Computed values

Calculations on CaVSi2O7 in C2, No. 5 with r²SCAN+U and HSE06 yield a strongest infrared line of 955 cm-1, a strongest infrared line's intensity of 2418 km/mol, a total infrared intensity of 12786 km/mol and a highest polar longitudinal frequency of 1123 cm-1.
Calculations on Zr2(PO4)2(SeO4) in Cc, No. 9 with r²SCAN yield a strongest infrared line of 994 cm-1, a strongest infrared line's intensity of 1961 km/mol, a total infrared intensity of 20366 km/mol and a highest polar longitudinal frequency of 1202 cm-1.